DFT results

With r2SCAN, we obtain for La2Cu2GeSi (P-6m2, No. 187) a transition temperature Tc calculated with μ* set to 0.10 of 0.00 K and a transition temperature Tc calculated with μ* set to 0.16 of 0.00 K.
Calculations on ThRhGa (P-62m, No. 189) with r2SCAN yield a transition temperature Tc calculated with μ* set to 0.10 of 1.1 K and a transition temperature Tc calculated with μ* set to 0.16 of 0.24 K.
With r2SCAN, we obtain for TaW (P21/m, No. 11) a transition temperature Tc calculated with μ* set to 0.10 of 0.96 K and a transition temperature Tc calculated with μ* set to 0.16 of 0.17 K.
With r2SCAN, we obtain for BaIr2In9 (P6/mmm, No. 191) a transition temperature Tc calculated with μ* set to 0.10 of 0.00 K and a transition temperature Tc calculated with μ* set to 0.16 of 0.00 K.